r²SCAN+rVV10 run on aminated monoclinic HfO2(001), with 3.8 bridging NH2 and 3.8 bridging OH per nm², reaction MoO2Cl2 → MoO2Cl(H)* + Cl* (addition of the surface's O-H to its oxo ligand, with what it took from the surface in brackets, in which further bonds part too), 1.06 nm² cell (remark: the saddle may be that of another motion; the slab has a lower form) finished: H–O separation at the saddle point for the bond that forms = 0.98 Å, Mo–O separation at the saddle point for the bond that forms = 3.12 Å, O–H separation at the saddle point for the bond that breaks = 2.21 Å, lower limit of the transition-state imaginary frequency = 48 cm-1